Calculated properties

formula & symmetry & method & mean atomic volume [Å³ per atom] \\
\hline
La$_{7}$Al$_{4}$B$_{36}$ (lanthanum aluminum boride) & I4/mmm, #139 & r²SCAN & 11.3 \\
β-KrF$_{2}$ & - & r²SCAN+rVV10 & 19.2 \\
Mn$_{3}$Nb$_{8}$O$_{16}$ (manganese niobium oxide) & P-1, #2 & r²SCAN & 12.6 \\
Mn(SO$_{4}$)$_{2}$ & P-3, #147 & r²SCAN+U+rVV10 & 11.6 \\
WOsIr$_{2}$ intermetallic & Cmcm, #63 & r²SCAN & 14.4 \\
CsKSn$_{2}$O$_{3}$ (cesium potassium tin oxide) & R32, #155 & r²SCAN & 24.5 \\
Pb$_{2}$BiTe$_{4}$ (lead bismuth telluride) & C2/m, #12 & r²SCAN+rVV10 & 34.8 \\
Ba2SrTi2O7 & R-3m & r²SCAN & 15.4 \\
B$_{6}$AsN$_{4}$ & P-3, #147 & r²SCAN & 10.2 \\
Ti$_{4}$SnGe$_{6}$TcF$_{32}$ & Cm, #8 & r²SCAN+rVV10 & 14.6 \\
As$_{7}$P & R3m, #160 & r²SCAN+D4 & 21.6 \\
Cs2Y2S3 & R-3m & r²SCAN+rVV10 & 32.4 \\
Zn5SbO7F & Cm & HSE06 & 11.4 \\
Hf2N & Pnnm & r²SCAN & 15.3 \\
Ba$_{4}$AgMo$_{5}$O$_{20}$ (barium silver molybdenum oxide) & I4$_{1}$/a, #88 & r²SCAN+U & 15.9 \\
MgGa$_{2}$SeS$_{3}$ & Pnma, #62 & HSE06+D3 & 21.6 \\
Sc27GeN24 & P4/mmm & r²SCAN & 12.2 \\
PbScAlS4 & C2/m & r²SCAN & 24.6 \\
Ca2Sc3RuSn2 & P4/mmm & r²SCAN & 25.5 \\
IrPtSn4 & P4/mmm & r²SCAN & 22.0 \\
GeSi$_{2}$N$_{4}$ & P2$_{1}$/m, #11 & r²SCAN & 11.0 \\
Sc$_{2}$Fe$_{3}$Co intermetallic & P-43m, #215 & r²SCAN & 14.4 \\
Rb2V40Sb11Se4Br2 & Imm2 & r²SCAN+rVV10 & 17.0 \\
YOsB2 & Pnma & r²SCAN & 12.4 \\
Ti$_{2}$FeAl$_{3}$ intermetallic & P6$_{3}$/mmc, #194 & r²SCAN & 15.0 \\
Bi$_{2}$Ti$_{2}$O$_{7}$ (bismuth titanium oxide) & P2$_{1}$2$_{1}$2$_{1}$, #19 & r²SCAN & 13.0 \\
HgBeO2 & I-42d & r²SCAN+rVV10 & 10.7 \\
LiRhP$_{2}$O$_{7}$ & P2$_{1}$, #4 & r²SCAN+D4 & 11.5 \\
BaSrAu$_{4}$O$_{8}$ (barium strontium gold oxide) & I-4, #82 & r²SCAN & 14.7 \\
Mn$_{3}$Fe$_{3}$OsN$_{7}$ (manganese iron osmium nitride) & R3, #146 & r²SCAN & 11.2 \\
Cs$_{2}$Ba$_{2}$SrO$_{4}$ (cesium barium strontium oxide) & P3m1, #156 & r²SCAN+rVV10 & 23.2 \\
SrMgSbBr & R-3m & r²SCAN+rVV10 & 31.7 \\